When YNiP (space group P-6m2) is calculated with DFT (r2SCAN), the B/G ratio is 1.84, the longitudinal wave velocity is 6.25 km s⁻¹, the transverse acoustic velocity is 3.51 km s⁻¹, the average sound velocity is 3.91 km s⁻¹, the Debye temperature θD is 453 K and the minimum lattice thermal conductivity κ_min is 1.1 W/(m·K).
We ran DFT (r2SCAN) on SrNi5Si2 (space group Immm) and found that its plasma frequency is 3.71 eV, its Fermi-surface rms average of vF is 3.65 ×10⁵ m/s, its λ × ρ0 is 14.4 ×10⁻¹⁶ Ω m², its ħω_p,min is 2.85 eV, its largest intraband plasma frequency is 4.71 eV and its electrical resistivity times electron mean free path (ρ·λ) for transport along the best axis is 9.82 ×10⁻¹⁶ Ω m².
When FrCu2F6 (space group I4_1/amd) is calculated with DFT (r2SCAN), the Fr-site Vzz is -8.53 ×10²¹ V/m², the EFG asymmetry (Fr) is 0.00, the Cu-site Vzz is -15.5 ×10²¹ V/m², the EFG asymmetry (Cu) is 0.05, the magnitude of e²qQ/h at the Cu site is 82.2 MHz and the maximum copper nuclear quadrupole resonance (NQR) frequency is 41.1 MHz.
When Na5Gd4Si4O16F (space group I-4) is calculated with r2SCAN shifted to the HSE06 gap, the ordinary index no at 589 nm (E ⊥ c) is 1.73 and the n (E ∥ c, λ = 589 nm) is 1.72.
When Li2SnTeO6 (space group Pnn2) is calculated with DFT (r2SCAN), the mh* along c is 1.3 mₑ, the hole mass along the a-axis is 5.2 mₑ and the hole mass along the b-axis is 9.0 mₑ.
We ran DFT (r2SCAN) on FeCo2 (space group Cmcm) and found that its bulk modulus B0 is 200 GPa.
We ran DFT (r2SCAN) on CaYNi8C2 (space group P6/mmm) and found that its shear modulus of elasticity is 60.3 GPa, its E-modulus is 161 GPa, its Poisson ratio (ν) is 0.34, its mass per unit volume is 7.22 g/cm³, its incompressibility K is 167 GPa and its universal anisotropy is 0.58.
We ran r2SCAN+rVV10 on CsRb2GaBi2 (space group Ibam) and found that its average QTAIM atomic volume of Cs is 44.2 Å³, its average QTAIM atomic volume of Rb is 34.6 Å³, its average QTAIM atomic volume of Ga is 22.4 Å³ and its average QTAIM atomic volume of Bi is 61.0 Å³.
We ran DFT (r2SCAN) on K2Ti8O17 (space group C2/m) and found that its average K Bader charge is 0.88 e, its average Ti Bader charge is 2.32 e and its average O Bader charge is -1.20 e.
When Sr4NpN5 (space group I4) is calculated with r2SCAN shifted to the HSE06 gap + spin-orbit coupling, the static index of refraction (electronic only) is 2.42, the high-frequency dielectric constant is 5.84, the real refractive index (589 nm) is 2.64, the Δn (long-wavelength limit) is 0.123, the refractive-index anisotropy at 589 nm is 0.092 and the photon energy at which the direct absorption coefficient reaches 1 μm⁻¹ is 2.29 eV.
When Cs3LiTh3Te8 (space group R-3m) is calculated with r2SCAN+rVV10, the per-atom electron population of the occupied Cs(5p) states is 6.0, the occupied Cs 5p band centre relative to the VBM is -8.73 eV, the per-atom electron population of the occupied Th(6d) states is 2.4, the per-atom electron population of the occupied Th(5f) states is 0.6, the occupied Th 5f band centre relative to the VBM is -1.02 eV and the per-atom electron population of the occupied Te(5s) states is 1.7.
When Sr2PtCu (space group P2_1/m) is calculated with DFT (r2SCAN), the formation energy is -0.5 eV/atom.